Simulation summary

DFT (r2SCAN) run on Ni6InSn (P-6m2, hexagonal) finished: energy of formation = -0.11 eV/atom
hybrid DFT (HSE06) run on Au8CuIn2 (Immm) (remark: doubtful: it includes the strain energy of another functional's geometry) finished: energy of formation = -0.10 eV/atom
DFT (r2SCAN) run on TiBiO4 (Cmcm, orthorhombic) finished: energy of formation = -2.08 eV/atom
hybrid DFT (HSE06) run on Co8Si3Ge (Pm) (remark: doubtful: it includes the strain energy of another functional's geometry) finished: energy of formation = -0.18 eV/atom
DFT (r2SCAN) run on In4GeS3 (Pmmn, orthorhombic) finished: energy of formation = -0.43 eV/atom
optB88-vdW run on LaYInGa (F-43m) (remark: doubtful: it includes the strain energy of another functional's geometry) finished: energy of formation = -0.53 eV/atom
r²SCAN+SOC run on RhIr2Te6 (C2/m, monoclinic) (remark: doubtful: it includes the strain energy of another functional's geometry) finished: energy of formation = -0.37 eV/atom
PET-OMat-S (machine-learned potential) run on Co8InGaAl6 (Fmmm, orthorhombic) finished: energy of formation = -0.43 eV/atom
DFT (r2SCAN) run on Ca3ZnN (Pm-3m, cubic) finished: energy of formation = -0.58 eV/atom
DFT (PBEsol) run on Hf4C2AsTe (P-6m2, hexagonal) finished: energy of formation = -0.98 eV/atom
SevenNet-l3i5 (machine-learned potential) run on Rh12CoNi3 (P4/mmm) finished: energy of formation = 0.05 eV/atom
BLYP run on Hf4Pd (I4/mmm) (remark: doubtful: it includes the strain energy of another functional's geometry) finished: energy of formation = -0.27 eV/atom
r²SCAN+D3(BJ) run on GaSF (P3m1, trigonal), ultrathin sheet, 1 layer thick finished: energy of formation = -1.55 eV/atom
DFT (PBEsol) run on Fe3Co4Pd3 (P3m1) finished: energy of formation = 0.13 eV/atom
DFT-LDA run on RhCo3 (P4/mmm, tetragonal) (remark: doubtful: it includes the strain energy of another functional's geometry) finished: energy of formation = 0.09 eV/atom
DFT (PBEsol) run on Ca3Zn2Si4 (C2/m) finished: energy of formation = -0.48 eV/atom
DFT-LDA run on Li2RuBr6 (P-31m, trigonal) (remark: doubtful: it includes the strain energy of another functional's geometry) finished: energy of formation = -1.18 eV/atom
DFT (r2SCAN) run on Sc2Ge3S3Te3 (R3m, rhombohedral) (remark: doubtful: it includes the strain energy of another functional's geometry) finished: energy of formation = -0.76 eV/atom
hybrid DFT (HSE06) run on SrPdSb (P63/mmc) (remark: doubtful: it includes the strain energy of another functional's geometry) finished: energy of formation = -1.05 eV/atom
PET-OMat-S (machine-learned potential) run on LaIrAl (P-62m, hexagonal) finished: energy of formation = -0.83 eV/atom
AM05 run on FeCoPd2AsP (I212121, orthorhombic) (remark: doubtful: it includes the strain energy of another functional's geometry) finished: energy of formation = -0.50 eV/atom
DFT (PBEsol) run on AgAu5Cu (Imm2, orthorhombic) finished: energy of formation = -0.02 eV/atom
hybrid DFT (HSE06) run on Sc4Ru3Fe (I4/mmm) (remark: doubtful: it includes the strain energy of another functional's geometry) finished: energy of formation = -0.58 eV/atom
MACE-MPA-0 (machine-learned potential) run on Ta3Ru4Al (P4/mmm) finished: energy of formation = -0.50 eV/atom
DFT (PBEsol) run on Y9Al3SO2 (P-3m1) finished: energy of formation = -1.24 eV/atom
DFT (PBEsol) run on Co3Zn (P4/mmm, tetragonal) finished: energy of formation = 0.01 eV/atom
PET-OMat-S (machine-learned potential) run on La5Ir2Zn5 (C2/m, monoclinic) finished: energy of formation = -0.47 eV/atom
mBEEF run on MoNi2Cu (P4/mmm, tetragonal) (remark: doubtful: it includes the strain energy of another functional's geometry) finished: energy of formation = 0.02 eV/atom
OFR2 run on Ti2Ge (P-62m, hexagonal) (remark: doubtful: it includes the strain energy of another functional's geometry) finished: energy of formation = -0.65 eV/atom
DFT-LDA run on ullmannite-type IrBiSe (remark: doubtful: it includes the strain energy of another functional's geometry) finished: energy of formation = -0.28 eV/atom
PET-OMat-S (machine-learned potential) run on Mo2Rh2Pt5 (C2/m, monoclinic) finished: energy of formation = -0.28 eV/atom
MACE-MPA-0 (machine-learned potential) run on CrFeCoGa (F-43m, cubic) finished: energy of formation = -0.07 eV/atom